First-principles data

Crystal & Space group & Method & Volume per atom [A^3/atom] \\
\hline
P₄SeS₅ & P1, no. 1 & HSE06+D3 & 25 \\
CdHg₃Te₄ & Amm2, no. 38 & DFT-r2SCAN & 37 \\
Ag₄Al₃ & Cm, no. 8 & r²SCAN+D3(BJ) & 16 \\
In₅N₂P₂Sb & I4̄m2, no. 119 & PET-OMAD-S (machine-learned potential) & 22 \\
Rb2NaHgF6 & I4/m & DFT-PBEsol & 17 \\
CaO2 & Immm & DFT-r2SCAN & 13 \\
Mg₂STe & I4̄2d, no. 122 & DFT-PBEsol & 27 \\
HfSSe & C2/m, no. 12 & PET-MAD-S 1.6+D3(BJ) (machine-learned potential) & 24 \\